Computed values

BeB12N2 in R-3m
functional: r2SCAN+rVV10
volume: 7.2 Å³/atom

F7FeGe in #10
functional: r2SCAN+U+rVV10
volume: 11.6 Å³/atom

Ge3In2N4 in #11
functional: r²SCAN
volume: 15.3 Å³/atom

NiSc2Se5 in #1
functional: r2SCAN+rVV10
volume: 22.9 Å³/atom